Computed values

Formula & Symmetry & System & Theory & Remark & Result \\
\hline
BaCaSi₄ (barium calcium silicide) & P-3m1 & - & r2SCAN meta-GGA & - & DOS within ~0.2 eV of E_F 0.215 states/eV per atom; ħω_p (directional average) 3.115 eV; ħω_p,ab 3.389 eV; c-axis Drude plasma frequency 2.476 eV; direction-averaged ρλ 34.32 10⁻¹⁶ Ω m²; (ρλ)_ab 30.21 10⁻¹⁶ Ω m² \\
Ba2CdSbO6 & Fm-3m & - & WC & - & DOS within ~0.2 eV of E_F 0.951 states/eV per atom \\
Rh-Al compound Rh₇Al & Fm-3m & - & HSE06 hybrid DFT & - & DOS within ~0.2 eV of E_F 0.822 states/eV per atom \\
Y-Ru-Al-Sn compound Y₃RuAl₃Sn₂ & P-62m & - & r²SCAN+rVV10 & - & DOS within ~0.2 eV of E_F 0.294 states/eV per atom \\
YPd3Al2 & P6/mmm & - & BEEF-vdW & - & DOS within ~0.2 eV of E_F 0.574 states/eV per atom \\
Al₄N₃Sb & Pmm2 & - & SCAN & - & DOS within ~0.2 eV of E_F 0.124 states/eV per atom \\
LaPtAlSi2 & I4mm & - & DFT (PBEsol) & - & DOS within ~0.2 eV of E_F 0.363 states/eV per atom; shear modulus (VRH average) 55.23 GPa; VRH Young's modulus 143.2 GPa; second-order elastic constant C11 180.7 GPa; second-order elastic constant C12 72.39 GPa; second-order elastic constant C13 88.12 GPa \\
bct In & - & - & r2SCAN meta-GGA & - & DOS within ~0.2 eV of E_F 0.392 states/eV per atom; Fermi velocity averaged over the Fermi surface 16.87 10⁵ m/s \\
Pt3Al & Pm-3m & -2.4% biaxial strain in the (001) plane & HSE06 hybrid DFT & - & DOS within ~0.2 eV of E_F 0.540 states/eV per atom; Fermi velocity averaged over the Fermi surface 4.596 10⁵ m/s; average in-plane stress (tensile positive) -9.983 GPa \\
D022 Ni₃V & - & - & r2SCAN meta-GGA & doubtful: the average over energy may be far from the value at the Fermi level itself, and can even change the other way & DOS within ~0.2 eV of E_F 0.616 states/eV per atom \\
CGe₃Pb₄ & P-4m2 & - & rev-vdW-DF2 & - & DOS within ~0.2 eV of E_F 0.265 states/eV per atom \\
Ni₅SbTe₂ & I4/mmm & - & r²SCAN+rVV10 & - & DOS within ~0.2 eV of E_F 0.653 states/eV per atom \\